Simulation summary

When a free-standing (011) film of 8 cation layers cut from polar orthorhombic (Pca21) HfO2 (polar axis c, with 3 H2O taken up on each face and 1 × (H⁺ taken off on the positive face and H⁺ added on the negative face) per 37 Å² cell) is calculated with r2SCAN+rVV10 (remark: not checked against measurements; some molecules are loosely bound and turn easily; sensitive to the arrangement of H), the E<sub>vac</sub>(P+ face) − E<sub>vac</sub>(P− face) is -0.09 eV.

When a substrate-free ZrO<sub>2</sub> film with a thickness of 8 cation layers, cut parallel to the (101) plane of the polar Pca21 crystal (polarization axis c, -3% applied biaxial strain, 1 OH⁻ bound to the positively poled surface and as many H⁺ to the negatively poled one per 35 Å² cell) is calculated with PBEsol on r2SCAN+rVV10 geometries (remark: not checked against measurements; sensitive to the arrangement of H), the E<sub>vac</sub>(P+ face) − E<sub>vac</sub>(P− face) is -0.08 eV.

We ran r2SCAN+rVV10 on a free-standing (011) film of 8 cation layers cut from polar orthorhombic (Pca21) Hf0.5Zr0.5O2 (polar axis c, Hf and Zr in alternate planes, with 1 × (O replaced by NH) on each face per 37 Å² cell, faces named by its polarization as cut) (remark: not checked against measurements; the film left that phase as it relaxed, and what it became depends on the search; sensitive to the arrangement of H) and found that its E<sub>vac</sub>(P+ face) − E<sub>vac</sub>(P− face) is -0.03 eV.

We ran LDA on r2SCAN+rVV10 geometries on a (0001)-cut slab of B4 (wurtzite, P63mc) GaN with 4 cationic layers and vacuum on both sides (OH⁻/H⁺ adsorbed on the positive/negative polar surface, 3 of each per 2×2 supercell of area 35 Å²) (remark: not checked against measurements; sensitive to the arrangement of H) and found that its E<sub>vac</sub>(P+ face) − E<sub>vac</sub>(P− face) is 0.69 eV.